| formula | case | functional | remark | result |
|---|---|---|---|---|
| 4H-SiC(0001), with one H on each top Si atom | etch step (*C)3Si(OH) + H2O(g) → (*C)2Si(OH)2 + *CH (H2O breaking the Si-C back bond), 0.98 nm² cell | r²SCAN+rVV10 | not checked against measurements; on the hexagonally stacked one of this polytype's two terraces | adsorption energy before reaction (negative if bound) -0.39 eV; reaction energy (from the separated reactants to the product) 1.33 eV |
| indium zinc oxide (amorphous, 1 In per 2 Zn) | Zn atom (bonded to 4 O and 1 H; to 4 O without the defect; 2.12 Å from the defect) at interstitial H (charge -1; as H on metal; nearest metals Zn at 1.6 Å, In at 1.9 Å, Zn at 2.1 Å, Zn at 2.6 Å and Zn at 3.2 Å) | r²SCAN | such values missed their lab check; a learned potential made the glass; usually not the lowest form at this charge | quadrupole coupling C_Q of ⁶⁷Zn -19.7 MHz; field-gradient asymmetry η 0.38 |
| bare Cu(100) surface | ordered monolayer of the amine C10H6F17N (R-NH2 → RNH2*, R = 1H,1H,2H,2H-perfluorodecyl), coverage 2.25 molecules nm⁻², 1 per surface cell | rev-vdW-DF2 | not checked against measurements | reaction energy per molecule (from the uncoated surface and the gas, negative if favourable) -1.49 eV; reaction energy per area (from the uncoated surface and the gas, negative if favourable) -3.3 eV/nm²; work function of the uncoated surface 4.81 eV |
| cubic BN | complex of a H interstitial defect and Si at the B position (H(i)–Si(B)), charge +1, spin 1/2, about C3v symmetry, nucleus: N with 4 B at 1.56 to 1.60 Å and 1 H at 1.79 Å, 1.79 Å from the atom with the most spin, mean of 3 alike | HSE | this charge is never the stable one | principal ¹⁴N hyperfine value (smallest in size) 14.9 MHz; principal ¹⁴N hyperfine value (middle in size) 15.1 MHz; principal ¹⁴N hyperfine value (largest in size) 25.0 MHz; core-polarization part of the isotropic ¹⁴N hyperfine coupling -2.70 MHz |